Simulation summary

r2SCAN meta-GGA gives an O atom (bonded to 1 In, 1 Ga and 1 Zn; to 1 In, 1 Ga and 2 Zn without the defect; 2.71 Å from the defect) at an O vacancy (charge +2; the missing O was bonded to 1 In, 2 Ga and 1 Zn; nearest metals In at 2.2 Å, Zn at 2.4 Å, Ga at 2.5 Å, Ga at 2.8 Å and In at 3.1 Å) in a-InGaZnO₄ obtained at a quenching rate of 3 K ps⁻¹ (remark: not checked against measurements; a learned potential made the glass; without the cell's charged background, about 0.2 eV higher per unit of positive charge; with the core hole its sign may differ) an O 1s binding energy shift in the initial-state approximation, relative to the O mean in the pristine film of 0.23 eV and an initial-state oxygen 1s core-electron binding energy minus that of the same atom without the defect of 0.20 eV.

r2SCAN meta-GGA predicts that an O atom (bonded to 2 Ga and 1 Zn; 2.88 Å from the defect) at an O vacancy holding one H (charge -1; as H on metal; the missing O was bonded to 2 Ga and 2 Zn; nearest metals Ga at 1.5 Å, Ga at 1.6 Å, Zn at 1.9 Å, Zn at 2.4 Å and Zn at 2.9 Å) in amorphous gallium zinc oxide with an atomic Ga:Zn ratio of 1:1 (remark: not checked against measurements; a learned potential made the glass; metals trap two of the electrons, and in HSE06 such forms are almost never as stable as charge +1; without the cell's charged background, about 0.2 eV higher per unit of positive charge; with the core hole its sign may differ) has an O 1s binding energy shift in the initial-state approximation, relative to the O mean in the pristine film of -0.20 eV and an initial-state oxygen 1s core-electron binding energy minus that of the same atom without the defect of -0.20 eV.

r2SCAN meta-GGA predicts that an O atom (bonded to 1 In and 3 Zn; 2.91 Å from the defect) at an O vacancy holding one H (charge -1; as H on metal; the missing O was bonded to 3 In; nearest metals In at 1.8 Å, In at 2.0 Å, In at 2.5 Å, Zn at 2.6 Å and In at 3.6 Å) in a-In–Ga–Zn–O with cation ratio In:Ga:Zn = 3:1:1 (remark: not checked against measurements; a learned potential made the glass; metals trap two of the electrons, and in HSE06 such forms are almost never as stable as charge +1; without the cell's charged background, about 0.2 eV higher per unit of positive charge; with the core hole its sign may differ) has an O 1s binding energy shift in the initial-state approximation, relative to the O mean in the pristine film of -0.29 eV and an initial-state oxygen 1s core-electron binding energy minus that of the same atom without the defect of -0.24 eV.

r2SCAN meta-GGA gives an O atom (bonded to 4 Ga; 3.08 Å from the defect) at an O vacancy holding one H (charge +1; as H on metal; the missing O was bonded to 3 Ga; nearest metals Ga at 1.7 Å, Ga at 2.0 Å, Ga at 2.0 Å, Ga at 2.9 Å and Ga at 3.1 Å) in amorphous Ga2O3 (remark: not checked against measurements; a learned potential made the glass; without the cell's charged background, about 0.2 eV higher per unit of positive charge; with the core hole its sign may differ) an O 1s binding energy shift in the initial-state approximation, relative to the O mean in the pristine film of 0.34 eV and an initial-state oxygen 1s core-electron binding energy minus that of the same atom without the defect of 0.04 eV.

r2SCAN meta-GGA gives an O atom (bonded to 1 In, 1 Ga and 1 Zn; 2.78 Å from the defect) at an O vacancy holding two H (charge 0; as two H on metals; the missing O was bonded to 2 Ga and 1 Zn; nearest metals Ga at 1.9 Å, Ga at 2.0 Å, Zn at 2.2 Å, Ga at 3.1 Å and Ga at 3.2 Å) in a-In–Ga–Zn–O with cation ratio In:Ga:Zn = 1:3:2 (remark: not checked against measurements; a learned potential made the glass; with the core hole its sign may differ) an O 1s binding energy shift in the initial-state approximation, relative to the O mean in the pristine film of -0.87 eV and an initial-state oxygen 1s core-electron binding energy minus that of the same atom without the defect of -0.06 eV.

r2SCAN meta-GGA predicts that an O atom (bonded to 2 Ga and 1 Zn; 2.74 Å from the defect) at interstitial H (charge -1; as H on metal; nearest metals Zn at 1.6 Å, Zn at 1.8 Å, Zn at 2.8 Å, Zn at 3.2 Å and Ga at 3.3 Å) in amorphous gallium zinc oxide with an atomic Ga:Zn ratio of 1:2 (remark: not checked against measurements; a learned potential made the glass; usually not the lowest form at this charge; includes a lasting rearrangement of the glass; without the cell's charged background, about 0.2 eV higher per unit of positive charge; with the core hole its sign may differ) has an O 1s binding energy shift in the initial-state approximation, relative to the O mean in the pristine film of -0.17 eV and an initial-state oxygen 1s core-electron binding energy minus that of the same atom without the defect of -0.22 eV.

r2SCAN meta-GGA predicts that an O atom (bonded to 1 Ga and 2 Zn; 3.03 Å from the defect) at an O vacancy (charge 0; the missing O was bonded to 1 Ga and 3 Zn; nearest metals Zn at 1.3 Å, Zn at 1.6 Å, Zn at 1.8 Å, Ga at 2.3 Å and Zn at 3.3 Å) in amorphous gallium zinc oxide with an atomic Ga:Zn ratio of 1:5 (remark: not checked against measurements; a learned potential made the glass; with the core hole its sign may differ) has an O 1s binding energy shift in the initial-state approximation, relative to the O mean in the pristine film of -0.43 eV and an initial-state oxygen 1s core-electron binding energy minus that of the same atom without the defect of -0.23 eV.

r2SCAN meta-GGA gives an O atom (bonded to 3 Ga; 3.01 Å from the defect) at an O vacancy holding one H (charge -1; as H on metal; the missing O was bonded to 3 Ga; nearest metals Ga at 1.5 Å, Ga at 1.7 Å, Ga at 1.9 Å, Ga at 3.3 Å and Ga at 3.5 Å) in amorphous gallium zinc oxide with an atomic Ga:Zn ratio of 5:1 (remark: not checked against measurements; a learned potential made the glass; metals trap two of the electrons, and in HSE06 such forms are almost never as stable as charge +1; without the cell's charged background, about 0.2 eV higher per unit of positive charge; with the core hole its sign may differ) an O 1s binding energy shift in the initial-state approximation, relative to the O mean in the pristine film of 0.09 eV and an initial-state oxygen 1s core-electron binding energy minus that of the same atom without the defect of -0.40 eV.

r2SCAN meta-GGA gives an O atom (bonded to 1 In, 1 Ga and 1 Zn; 2.71 Å from the defect) at an O vacancy (charge 0; the missing O was bonded to 1 In, 1 Ga and 1 Zn; nearest metals Ga at 1.7 Å, In at 1.8 Å, Zn at 2.5 Å, Zn at 3.3 Å and Zn at 3.5 Å) in a-In–Ga–Zn–O with cation ratio In:Ga:Zn = 1:3:6 (remark: not checked against measurements; a learned potential made the glass; with the core hole its sign may differ) an O 1s binding energy shift in the initial-state approximation, relative to the O mean in the pristine film of -0.21 eV and an initial-state oxygen 1s core-electron binding energy minus that of the same atom without the defect of 0.30 eV.

r2SCAN meta-GGA predicts that an O atom (bonded to 3 In and 1 Zn; 2.84 Å from the defect) at an O vacancy holding two H (charge +2; as one H on metal and a hydroxyl; the missing O was bonded to 4 In; nearest metals In at 2.1 Å, In at 2.2 Å, In at 2.7 Å, In at 3.1 Å and In at 3.5 Å) in amorphous In-Zn oxide (In:Zn = 2:1) (remark: not checked against measurements; a learned potential made the glass; without the cell's charged background, about 0.2 eV higher per unit of positive charge; with the core hole its sign may differ) has an O 1s binding energy shift in the initial-state approximation, relative to the O mean in the pristine film of 0.13 eV and an initial-state oxygen 1s core-electron binding energy minus that of the same atom without the defect of 0.04 eV.

r2SCAN meta-GGA gives an O atom (neighbours Zn at 1.93 Å (which has 4 O), Zn at 1.97 Å (3 O), In at 2.18 Å (5 O), In at 2.34 Å (5 O); 2.77 Å from the defect) at an O vacancy (charge 0; the missing O was bonded to 2 In and 1 Zn; nearest metals Zn at 1.7 Å, In at 1.7 Å, In at 2.1 Å, In at 3.2 Å and In at 3.4 Å) in amorphous indium zinc oxide with an atomic In:Zn ratio of 1:1 (remark: not checked against measurements; a learned potential made the glass; with the core hole its sign may differ) an O 1s binding energy shift in the initial-state approximation, relative to the O mean in the pristine film of 0.37 eV and an initial-state oxygen 1s core-electron binding energy minus that of the same atom without the defect of 0.52 eV.

r2SCAN meta-GGA gives an O atom (bonded to 2 Ga and 2 Zn; 2.64 Å from the defect) at an O vacancy holding one H (charge -1; as H on metal; the missing O was bonded to 1 In and 2 Ga; nearest metals Ga at 2.0 Å, In at 2.1 Å, Ga at 2.2 Å, Ga at 2.6 Å and Ga at 3.4 Å) in a-In–Ga–Zn–O with cation ratio In:Ga:Zn = 2:3:1 (remark: not checked against measurements; a learned potential made the glass; it may ionize in a larger cell; metals trap two of the electrons, and in HSE06 such forms are almost never as stable as charge +1; without the cell's charged background, about 0.2 eV higher per unit of positive charge; with the core hole its sign may differ) an O 1s binding energy shift in the initial-state approximation, relative to the O mean in the pristine film of 0.21 eV and an initial-state oxygen 1s core-electron binding energy minus that of the same atom without the defect of 0.12 eV.

r2SCAN meta-GGA predicts that an O atom (bonded to 1 In, 1 Ga and 2 Zn; 3.93 Å from the defect) at an O vacancy (charge +2; the missing O was bonded to 2 In, 1 Ga and 1 Zn; nearest metals Ga at 2.1 Å, In at 2.4 Å, In at 2.5 Å, Zn at 2.7 Å and In at 3.0 Å) in a-In–Ga–Zn–O with cation ratio In:Ga:Zn = 4:2:3 (remark: not checked against measurements; a learned potential made the glass; without the cell's charged background, about 0.2 eV higher per unit of positive charge; with the core hole its sign may differ) has an O 1s binding energy shift in the initial-state approximation, relative to the O mean in the pristine film of 0.64 eV and an initial-state oxygen 1s core-electron binding energy minus that of the same atom without the defect of 0.29 eV.

r2SCAN meta-GGA gives an O atom (bonded to 1 In and 2 Ga; 2.74 Å from the defect) at an O vacancy holding one H (charge +1; as H on metal; the missing O was bonded to 3 In and 1 Ga; nearest metals In at 2.0 Å, Ga at 2.0 Å, In at 2.7 Å, In at 3.3 Å and Ga at 3.6 Å) in a-In–Ga–Zn–O with cation ratio In:Ga:Zn = 2:1:1 (remark: not checked against measurements; a learned potential made the glass; without the cell's charged background, about 0.2 eV higher per unit of positive charge; with the core hole its sign may differ) an O 1s binding energy shift in the initial-state approximation, relative to the O mean in the pristine film of 0.00 eV and an initial-state oxygen 1s core-electron binding energy minus that of the same atom without the defect of -0.15 eV.

r2SCAN meta-GGA predicts that an O atom (bonded to 2 In and 2 Zn; 2.89 Å from the defect) at interstitial H (charge -1; as H on metal; nearest metals Zn at 1.6 Å, In at 2.1 Å, Zn at 2.6 Å, Zn at 2.7 Å and Zn at 3.1 Å) in a-In–Ga–Zn–O with cation ratio In:Ga:Zn = 3:1:2 (remark: not checked against measurements; a learned potential made the glass; usually not the lowest form at this charge; without the cell's charged background, about 0.2 eV higher per unit of positive charge; with the core hole its sign may differ) has an O 1s binding energy shift in the initial-state approximation, relative to the O mean in the pristine film of -0.21 eV and an initial-state oxygen 1s core-electron binding energy minus that of the same atom without the defect of 0.10 eV.

r2SCAN meta-GGA predicts that an O atom (of a hydroxyl; neighbours Ga at 2.07 Å (which has 5 O), In at 2.27 Å (5 O), In at 2.35 Å (6 O); H at 0.969 Å; 0.97 Å from the defect) at interstitial H (charge -1; as a hydroxyl; nearest metals Ga at 2.4 Å, In at 2.6 Å, In at 2.7 Å, In at 3.2 Å and In at 3.2 Å) in a-In–Ga–Zn–O with cation ratio In:Ga:Zn = 2:2:1 (remark: not checked against measurements; a learned potential made the glass; metals trap two of the electrons, and in HSE06 such forms are almost never as stable as charge +1; includes a lasting rearrangement of the glass; without the cell's charged background, about 0.2 eV higher per unit of positive charge; with the core hole its sign may differ) has an O 1s binding energy shift in the initial-state approximation, relative to the O mean in the pristine film of 0.25 eV and an initial-state oxygen 1s core-electron binding energy minus that of the same atom without the defect of 0.50 eV.

r2SCAN meta-GGA predicts that an O atom (bonded to 4 Zn; 3.39 Å from the defect) at interstitial H (charge +1; as a hydroxyl; nearest metals Ga at 2.3 Å, Zn at 2.4 Å, Zn at 2.5 Å, Zn at 2.6 Å and In at 3.1 Å) in a-In–Ga–Zn–O with cation ratio In:Ga:Zn = 1:1:2 (remark: not checked against measurements; a learned potential made the glass; without the cell's charged background, about 0.2 eV higher per unit of positive charge; with the core hole its sign may differ) has an O 1s binding energy shift in the initial-state approximation, relative to the O mean in the pristine film of -0.03 eV and an initial-state oxygen 1s core-electron binding energy minus that of the same atom without the defect of 0.15 eV.

r2SCAN meta-GGA gives an O atom (of a hydroxyl; neighbours Ga at 2.15 Å (which has 6 O), In at 2.26 Å (5 O), In at 2.40 Å (5 O); H at 0.998 Å; 1.0 Å from the defect) at interstitial H (charge -1; as a hydroxyl; nearest metals Ga at 2.4 Å, Zn at 2.6 Å, In at 2.7 Å, Ga at 2.8 Å and In at 2.9 Å) in a-In–Ga–Zn–O with cation ratio In:Ga:Zn = 3:2:1 (remark: not checked against measurements; a learned potential made the glass; it may ionize in a larger cell; metals trap two of the electrons, and in HSE06 such forms are almost never as stable as charge +1; without the cell's charged background, about 0.2 eV higher per unit of positive charge; with the core hole its sign may differ) an O 1s binding energy shift in the initial-state approximation, relative to the O mean in the pristine film of 0.58 eV and an initial-state oxygen 1s core-electron binding energy minus that of the same atom without the defect of 0.96 eV.

r2SCAN meta-GGA predicts that an O atom (bonded to 2 In and 1 Ga; 2.69 Å from the defect) at an O vacancy holding two H (charge 0; as two H on metals; the missing O was bonded to 2 In and 2 Ga; nearest metals Ga at 2.1 Å, In at 2.1 Å, Ga at 2.2 Å, In at 2.5 Å and Ga at 3.3 Å) in amorphous In-Ga oxide (In:Ga = 3:1) (remark: not checked against measurements; a learned potential made the glass; with the core hole its sign may differ) has an O 1s binding energy shift in the initial-state approximation, relative to the O mean in the pristine film of -0.22 eV and an initial-state oxygen 1s core-electron binding energy minus that of the same atom without the defect of -0.05 eV.

r2SCAN meta-GGA gives an O atom (bonded to 3 Ga; 2.44 Å from the defect) at an O vacancy holding one H (charge +1; as H on metal; the missing O was bonded to 2 In and 2 Ga; nearest metals Ga at 1.8 Å, Ga at 2.2 Å, In at 2.3 Å, In at 2.7 Å and Ga at 3.5 Å) in amorphous indium gallium oxide with an atomic In:Ga ratio of 1:2 (remark: not checked against measurements; a learned potential made the glass; includes a lasting rearrangement of the glass; without the cell's charged background, about 0.2 eV higher per unit of positive charge; with the core hole its sign may differ) an O 1s binding energy shift in the initial-state approximation, relative to the O mean in the pristine film of 0.04 eV and an initial-state oxygen 1s core-electron binding energy minus that of the same atom without the defect of -0.21 eV.

r2SCAN meta-GGA gives an O atom (of a hydroxyl; neighbours In at 2.27 Å (which has 6 O), In at 2.32 Å (6 O), In at 2.44 Å (5 O); H at 1.004 Å; 1.0 Å from the defect) at interstitial H (charge -1; as a hydroxyl; nearest metals Ga at 2.5 Å, In at 2.5 Å, In at 2.6 Å, In at 2.7 Å and Zn at 2.8 Å) in a-In–Ga–Zn–O with cation ratio In:Ga:Zn = 1:1:4 (remark: not checked against measurements; a learned potential made the glass; it may ionize in a larger cell; metals trap two of the electrons, and in HSE06 such forms are almost never as stable as charge +1; includes a lasting rearrangement of the glass; without the cell's charged background, about 0.2 eV higher per unit of positive charge; with the core hole its sign may differ) an O 1s binding energy shift in the initial-state approximation, relative to the O mean in the pristine film of 0.30 eV and an initial-state oxygen 1s core-electron binding energy minus that of the same atom without the defect of 0.77 eV.

r2SCAN meta-GGA gives an O atom (bonded to 1 In, 1 Ga and 1 Zn; 2.89 Å from the defect) at an O vacancy (charge 0; the missing O was bonded to 1 In, 1 Ga and 1 Zn; nearest metals Zn at 1.7 Å, In at 1.8 Å, Ga at 2.4 Å, Zn at 2.9 Å and In at 3.2 Å) in a-In–Ga–Zn–O with cation ratio In:Ga:Zn = 2:1:2 (remark: not checked against measurements; a learned potential made the glass; with the core hole its sign may differ) an O 1s binding energy shift in the initial-state approximation, relative to the O mean in the pristine film of 0.04 eV and an initial-state oxygen 1s core-electron binding energy minus that of the same atom without the defect of 0.20 eV.

r2SCAN meta-GGA predicts that an O atom (bonded to 3 In; to 4 In without the defect; 1.83 Å from the defect) at an O vacancy (charge +2; the missing O was bonded to 4 In; nearest metals In at 2.1 Å, In at 2.2 Å, In at 2.3 Å, In at 2.3 Å and In at 3.4 Å) in amorphous In-Zn oxide (In:Zn = 5:1) (remark: not checked against measurements; a learned potential made the glass; includes a lasting rearrangement of the glass; without the cell's charged background, about 0.2 eV higher per unit of positive charge; with the core hole its sign may differ) has an O 1s binding energy shift in the initial-state approximation, relative to the O mean in the pristine film of 0.32 eV and an initial-state oxygen 1s core-electron binding energy minus that of the same atom without the defect of 0.34 eV.

r2SCAN meta-GGA gives an O atom (bonded to 1 In and 2 Ga; 2.83 Å from the defect) at interstitial H (charge -1; as H on metal; nearest metals Ga at 1.5 Å, Ga at 2.8 Å, Ga at 3.1 Å, Ga at 3.3 Å and In at 3.4 Å) in amorphous indium gallium oxide with an atomic In:Ga ratio of 1:5 (remark: not checked against measurements; a learned potential made the glass; usually not the lowest form at this charge; without the cell's charged background, about 0.2 eV higher per unit of positive charge; with the core hole its sign may differ) an O 1s binding energy shift in the initial-state approximation, relative to the O mean in the pristine film of -0.54 eV and an initial-state oxygen 1s core-electron binding energy minus that of the same atom without the defect of -0.43 eV.